Computed values

r2SCAN+U+rVV10 gives GdMnO3 (Pnma) a formation energy per atom of -3.00 eV atom⁻¹.
r2SCAN+rVV10 gives monoclinic Sc5O7 (C2/m) a mass per unit volume of 4.30 g/cm3, a ΔE vs. competing phases of 44 meV per atom, an E_coh per atom of 7.18 eV atom⁻¹ and a DOS(EF) of 0.11 per eV per atom.
r2SCAN+rVV10 gives orthorhombic Nd3Sb2Se (Immm) a shear modulus μ of 40 GPa and a Young's modulus E of 101 GPa.
r2SCAN+rVV10 predicts that KPt4Ge2 (P42/mnm) has a shear modulus μ of 57 GPa and a Young's modulus E of 153 GPa.